DFT results

At the r2SCAN meta-GGA level, the (11-20) face of BiC2SnY4 [#187] (5.4 Å slab) shows a mean distance to the nearest neighbour of 2.517 Å, a distance between the film's outermost nuclei of 3.529 Å and a shortest distance between two atoms of 2.276 Å.
At the r2SCAN meta-GGA level, a Zr-on-Ca substitution (Zr_Ca) in dicalcium aluminate [#46] (site fraction 1/8) shows a net spin moment of the cell of 2 μB and a largest spin moment on one atom of 0.712 μB.